Q: What does HSE06 give for a single oxygen vacancy near the interface between (100)-oriented orthorhombic HfO2 and the amorphous Al2O3 beneath it (2.8 Å deep on the o-HfO2 side of interface 2, site bound to 4 Hf) (remark: one site in one model; a metastable level; a nearby site is lower; a lower state of another sort isn't counted; this method missed its lab check)?
A: The Et − EV (+2/+1, o-HfO2) is 3.79 eV, the E_CBM(orthorhombic HfO2) − ε(+2/+1) is 2.24 eV, the Fermi level above the amorphous Al2O3 VBM at which charge states +2 and +1 have equal formation energy is 3.26 eV and the CTL (+2/+1) depth below the a-Al2O3 CBM is 2.17 eV.

Task: estimate the r²SCAN result for a hydroxyl's H at interstitial H (charge +1) in amorphous oxide of In and Ga in the atomic ratio 1:2 (remark: such values missed their lab check, which had only other elements; a learned potential made the glass; some sites aren't minima in HSE06; some sites include a lasting rearrangement of the glass).
Answer: ²H quadrupole coupling e²qQ/h (C_Q), average magnitude over the 10 sites with the H-bearing O bonded to 1 In and 1 Ga 0.241 MHz and ²H quadrupole coupling e²qQ/h (C_Q), average magnitude over the 4 sites with the H-bearing O bonded to 1 In and 2 Ga 0.218 MHz